First-principles data

* CaH2 (No. 129), at 16 GPa: DFT-PBE enthalpy with the P42/mnm phase taken as zero -338.9 meV atom⁻¹